HISS predicts that O vacancy decorated with 2 F atoms near the amorphous HfO$_2$/amorphous In$_2$O$_3$ interface (1.3 Å into the amorphous In2O3 from interface 1) (remark: one site in one model; a nearby site is lower; a lower state of another sort isn't counted; a lower structure may be missing; not checked against measurements) has an energy released on binding 2 free F atoms, for E$_F$ = E$_{VBM}$ of amorphous In$_2$O$_3$ of 2.87 eV, a total binding energy with respect to 2 isolated F atoms (positive = stable), Fermi level at the middle of the a-In$_2$O$_3$ band gap of 5.83 eV and an energy released on binding 2 free F atoms, for E$_F$ = E$_{CBM}$ of amorphous In$_2$O$_3$ of 8.79 eV.
HSE06 hybrid DFT gives O vacancy decorated with 2 F atoms near the amorphous HfO$_2$/amorphous InGaZn$_4$O$_7$ interface (1.0 Å into the amorphous HfO2 from interface 1) (remark: one site in one model; the defect moves or rebonds away from this site; a lower structure may be missing; not checked against measurements) an energy released on binding 2 free F atoms, for E$_F$ = E$_{VBM}$ of amorphous InGaZn$_4$O$_7$ of 3.06 eV, a total binding energy with respect to 2 isolated F atoms (positive = stable), Fermi level at the middle of the a-InGaZn$_4$O$_7$ band gap of 5.53 eV and an energy released on binding 2 free F atoms, for E$_F$ = E$_{CBM}$ of amorphous InGaZn$_4$O$_7$ of 8.00 eV.
r2SCAN meta-GGA gives O vacancy decorated with 2 F atoms near the amorphous SiO$_2$/amorphous InGaZnO$_4$ interface (0.3 Å into the amorphous SiO2 from interface 1) (remark: one site in one model; a nearby site is lower; a lower state of another sort isn't counted; not checked against measurements) an energy released on binding 2 free F atoms, for E$_F$ = E$_{VBM}$ of amorphous InGaZnO$_4$ of 6.78 eV, a total binding energy with respect to 2 isolated F atoms (positive = stable), Fermi level at the middle of the a-InGaZnO$_4$ band gap of 8.23 eV and an energy released on binding 2 free F atoms, for E$_F$ = E$_{CBM}$ of amorphous InGaZnO$_4$ of 9.74 eV.
HISS gives O vacancy decorated with 2 F atoms near the amorphous Al$_2$O$_3$/amorphous In$_3$GaZn$_2$O$_8$ interface (6.7 Å into the amorphous In3GaZn2O8 from interface 2) (remark: one site in one model; the defect moves or rebonds away from this site; a lower structure may be missing; not checked against measurements) an energy released on binding 2 free F atoms, for E$_F$ = E$_{VBM}$ of amorphous In$_3$GaZn$_2$O$_8$ of 2.09 eV, a total binding energy with respect to 2 isolated F atoms (positive = stable), Fermi level at the middle of the a-In$_3$GaZn$_2$O$_8$ band gap of 5.27 eV and an energy released on binding 2 free F atoms, for E$_F$ = E$_{CBM}$ of amorphous In$_3$GaZn$_2$O$_8$ of 8.46 eV.
HISS predicts that O vacancy decorated with 2 F atoms near the amorphous Al$_2$O$_3$/amorphous InGaZnO$_4$ interface (1.5 Å into the amorphous InGaZnO4 from interface 1) (remark: one site in one model; a nearby site is lower; a lower state of another sort isn't counted; a lower structure may be missing; not checked against measurements) has an energy released on binding 2 free F atoms, for E$_F$ = E$_{VBM}$ of amorphous InGaZnO$_4$ of 3.49 eV and a total binding energy with respect to 2 isolated F atoms (positive = stable), Fermi level at the middle of the a-InGaZnO$_4$ band gap of 7.04 eV.
r2SCAN meta-GGA predicts that an O vacancy with added 2 F near the interface of amorphous Al2O3 on amorphous InGaZn4O7 (0.2 Å into the amorphous Al2O3 from interface 1) (remark: one site in one model; a nearby site is lower; a lower state of another sort isn't counted; a lower structure may be missing; not checked against measurements) has an energy released on binding 2 free F atoms, for E$_F$ = E$_{VBM}$ of amorphous InGaZn$_4$O$_7$ of 6.67 eV, a total binding energy with respect to 2 isolated F atoms (positive = stable), Fermi level at the middle of the a-InGaZn$_4$O$_7$ band gap of 7.99 eV and an energy released on binding 2 free F atoms, for E$_F$ = E$_{CBM}$ of amorphous InGaZn$_4$O$_7$ of 9.31 eV.
HISS predicts that an O vacancy with added 2 F near the interface of amorphous HfO2 on amorphous InGa3Zn2O8 (0.1 Å into the amorphous HfO2 from interface 2) (remark: one site in one model; the defect moves or rebonds away from this site; a lower structure may be missing; includes a wider rearrangement of the stack; not checked against measurements) has a binding energy against dissociation into 2 free F atoms (positive = bound), with charge +2 conserved of 5.14 eV and an energy released on binding 2 free F atoms, for E$_F$ = E$_{VBM}$ of amorphous InGa$_3$Zn$_2$O$_8$ of 5.14 eV.